{"compound": "C30H26Cu3N4O10", "space_group": "P-1", "method": "r2SCAN+rVV10", "elastic constant (C24) [GPa]": 1.1, "elastic constant (C25) [GPa]": -1.7, "elastic constant (C26) [GPa]": -0.3, "elastic constant (C34) [GPa]": -2.1, "elastic constant (C35) [GPa]": -0.1, "elastic constant (C36) [GPa]": -1.6}
{"compound": "C4H7KO6", "space_group": "Cc", "method": "r2SCAN+rVV10", "field gradient Vzz (K) [×10²¹ V/m²]": 1.45, "field gradient's asymmetry (K)": 0.97, "quadrupole coupling size (K) [MHz]": 2.12, "highest NQR line (K) [MHz]": 1.21}
{"compound": "Cs2PoCl6", "space_group": "Fm-3m", "method": "r2SCAN+rVV10", "nearest neighbours (Po–Cl) [Å]": 2.61, "nearest neighbours (Cs–Cl) [Å]": 3.70}
{"compound": "RbHg2F5", "space_group": "Cmcm", "method": "r²SCAN", "volume [Å³ per atom]": 19}
{"compound": "AgBiO(AsO4)", "space_group": "C2/c", "method": "r²SCAN", "states at the Fermi level [per eV per atom]": 0.16}
{"compound": "C15H14BrNO3", "space_group": "P-1", "method": "r2SCAN+rVV10", "electrons per atom (filled shells, N 2p)": 3.5, "band centre from the valence band top (filled shells, N 2p) [eV]": -4.02, "electrons per atom (filled shells, Br 4p)": 5.0, "band centre from the valence band top (filled shells, Br 4p) [eV]": -3.16}
{"compound": "Li4FePtO6", "space_group": "C2", "method": "r2SCAN+U", "magnetisation [T]": 0.44, "spin polarisation at Fermi level [%]": 100}
{"compound": "Ta3Mo2Au", "space_group": "P4/mmm", "method": "r²SCAN", "nearest neighbours (Ta–Mo) [Å]": 2.73, "nearest neighbours (Ta–Au) [Å]": 2.87}
{"compound": "fcc Pr", "space_group": "Fm-3m", "method": "r²SCAN", "electrons per atom (filled shells, Pr 5d)": 2.2, "band centre from the Fermi level (filled shells, Pr 5d) [eV]": -0.86}
{"compound": "Ba2ZnBiAs", "space_group": "P21/m", "method": "r2SCAN+rVV10", "electrons per atom (filled shells, Bi 6p)": 4.7, "band centre from the valence band top (filled shells, Bi 6p) [eV]": -1.74, "electrons per atom (filled shells, As 4s)": 1.8, "band centre from the valence band top (filled shells, As 4s) [eV]": -9.86, "electrons per atom (filled shells, As 4p)": 4.9, "band centre from the valence band top (filled shells, As 4p) [eV]": -1.60}
{"compound": "Zr3Rh2Pd", "space_group": "P4/mmm", "method": "r²SCAN", "colour CIELAB (L*)": 73, "colour CIELAB (a*)": 9, "colour CIELAB (b*)": 18, "colour CIELAB (C*)": 20}
{"compound": "Mo2C", "space_group": "P-3m1", "method": "r²SCAN", "reflectance (450 nm) [%]": 53, "reflectance (550 nm) [%]": 58, "reflectance (633 nm) [%]": 61, "reflectance (650 nm) [%]": 60}
{"compound": "NbRhP", "space_group": "P-62m", "method": "r²SCAN", "field gradient Vzz (Nb) [×10²¹ V/m²]": -8.33, "field gradient's asymmetry (Nb)": 0.09, "quadrupole coupling size (Nb) [MHz]": 64.5, "highest NQR line (Nb) [MHz]": 10.7, "field gradient Vzz (Rh) [×10²¹ V/m²]": -4.73, "field gradient's asymmetry (Rh)": 0.48}
{"compound": "VPd2Cu2", "space_group": "C2/m", "method": "r²SCAN", "resistivity times mean free path along worst axis [×10⁻¹⁶ Ω m²]": 48.4}
{"compound": "Ni2RhGe", "space_group": "P4/mmm", "method": "r²SCAN", "electrons per atom (filled shells, Ni 3d)": 8.8, "band centre from the Fermi level (filled shells, Ni 3d) [eV]": -1.88, "electrons per atom (filled shells, Rh 4d)": 8.4, "band centre from the Fermi level (filled shells, Rh 4d) [eV]": -2.95, "electrons per atom (filled shells, Ge 4s)": 1.5, "band centre from the Fermi level (filled shells, Ge 4s) [eV]": -9.52}
{"compound": "SrH4P2O6", "space_group": "P-1", "method": "r2SCAN+rVV10", "mean Bader basin volume (Sr) [Å³]": 16.6, "mean Bader basin volume (H) [Å³]": 5.7, "mean Bader basin volume (P) [Å³]": 3.7, "mean Bader basin volume (O) [Å³]": 16.6}